Computed values

r²SCAN+rVV10 predicts that Zr(Al) in Al2SbAs (P-4m2) (atomically ordered alloy) has a unpaired electrons (charge +1) of 0.0 and a unpaired electrons (charge 0) of 1.

r2SCAN gives Sr(In) in InN a unpaired electrons (charge 0) of 1, a unpaired electrons (charge -1) of 0.0 and a local moment on the Sr atom (charge 0, in its PAW sphere) of 0.05 μB.

r2SCAN predicts that Pt on Nb's site in ferroelectric LiNbO3 (R3c) (remark: the spin is unsure) has a unpaired electrons (charge -1) of 0.0, a unpaired electrons (charge -2) of 1, a local moment on the Pt atom (charge +4, in its PAW sphere) of 0.23 μB, a local moment on the Pt atom (charge +3, in its PAW sphere) of 0.61 μB, a local moment on the Pt atom (charge +2, in its PAW sphere) of 0.81 μB and a local moment on the Pt atom (charge +1, in its PAW sphere) of 0.62 μB.

r2SCAN predicts that Mo on Al's site in InAl3P4 (P-43m) (an ordered alloy) (remark: the spin is unsure) has a unpaired electrons (charge +2) of 1, a unpaired electrons (charge +1) of 2, a local moment on the Mo atom (charge +2, in its PAW sphere) of 0.93 μB and a local moment on the Mo atom (charge +1, in its PAW sphere) of 1.60 μB.

r2SCAN gives Bi on Be's site in wurtzite BeO (P63mc) a unpaired electrons (charge -3) of 0.0, a unpaired electrons (charge -4) of 1, a unpaired electrons (charge -5) of 0.0, a local moment on the Bi atom (charge +2, in its PAW sphere) of 0.11 μB, a local moment on the Bi atom (charge 0, in its PAW sphere) of 0.50 μB and a local moment on the Bi atom (charge -2, in its PAW sphere) of 0.47 μB.

r2SCAN predicts that Ag(Zr) in orthorhombic perovskite PbZrO3 (Pbam) (remark: the spin is unsure) has a unpaired electrons (charge +1) of 0.0, a unpaired electrons (charge 0) of 1, a unpaired electrons (charge -2) of 1, a unpaired electrons (charge -3) of 0.0, a local moment on the Ag atom (charge 0, in its PAW sphere) of 0.32 μB and a local moment on the Ag atom (charge -2, in its PAW sphere) of 0.46 μB.

r2SCAN gives Ag(Al) in GaAl3P4 (P-43m) (atomically ordered alloy) (remark: the spin is unsure) a unpaired electrons (charge +1) of 3, a unpaired electrons (charge -1) of 1, a unpaired electrons (charge -2) of 0.0 and a local moment on the Ag atom (charge +1, in its PAW sphere) of 0.34 μB.

r²SCAN+rVV10 gives Rh(Cd) in CdTe (remark: the spin is unsure) a unpaired electrons (charge +2) of 1, a unpaired electrons (charge 0) of 3, a unpaired electrons (charge -1) of 2, a local moment on the Rh atom (charge +2, in its PAW sphere) of 0.58 μB, a local moment on the Rh atom (charge 0, in its PAW sphere) of 1.68 μB and a local moment on the Rh atom (charge -1, in its PAW sphere) of 1.30 μB.

r²SCAN+rVV10 predicts that Al(i) in Mg3CdTe4 (P-43m) (atomically ordered alloy) (remark: the spin is unsure; a lower state may be missing) has a unpaired electrons (charge +3) of 0.0, a unpaired electrons (charge +1) of 0.0, a unpaired electrons (charge 0) of 1, a unpaired electrons (charge -1) of 0.0 and a local moment on the Al atom (charge 0, in its PAW sphere) of 0.05 μB.

r2SCAN gives B on Se's site in Zn4SeS3 (P-43m) (an ordered alloy) (remark: the spin is unsure) a unpaired electrons (charge +5) of 0.0, a unpaired electrons (charge +3) of 0.0, a unpaired electrons (charge 0) of 1, a unpaired electrons (charge -2) of 1, a local moment on the B atom (charge 0, in its PAW sphere) of 0.27 μB and a local moment on the B atom (charge -2, in its PAW sphere) of 0.25 μB.

r2SCAN gives Mo(i) in tetragonal PbTiO3 (P4mm) (remark: the spin is unsure; a lower state may be missing) a unpaired electrons (charge +1) of 3 and a unpaired electrons (charge 0) of 2.

r2SCAN predicts that Mn(Ta) in anosovite-type Ta3N5 (8f Wyckoff site, 6 N neighbours, mean distance 2.09 Å) (remark: a lower state may be missing) has a unpaired electrons (charge -1) of 3, a unpaired electrons (charge -2) of 4, a local moment on the Mn atom (charge -1, in its PAW sphere) of 2.91 μB and a local moment on the Mn atom (charge -2, in its PAW sphere) of 3.58 μB.